First-principles data

Crystal	System	Method	Remark	Result
slab of Si(111) whose top-layer atoms are each capped with one F	etch step (*Si)2SiF2 + H2O(g) → (*Si)SiF2(OH) + *SiH (H2O breaking the Si-Si back bond; once the site has reacted with 1 F2), 1.15 nm² cell	r2SCAN+rVV10	an adsorbed atom starts beneath the surface; other bonds change too	length of the new silicon–oxygen bond in the reaction product 1.62 angstrom; length of the new silicon–hydrogen bond in the reaction product 1.46 angstrom
antipolar o-HfO₂ (Pbca) with 3.12% of cation sites occupied by Al and 3.12% by Nb	stress-free, one quasi-random Hf30AlNbO64 cell	r2SCAN+rVV10	not checked against measurements	pseudocubic lattice parameter, shortest axis 4.979 angstrom; bpc (apc ≤ bpc ≤ cpc) 5.036 angstrom; longest pseudocubic lattice constant 5.201 angstrom